Simulation summary

substitutional Pd on the Zr site in amorphous Cu₅₀Zr₅₀, avg. over sites; r2SCAN meta-GGA (remark: a learned potential made the glass); magnetic moment of Pd 0 μB; distance from Pd to its nearest atom 2.67 Å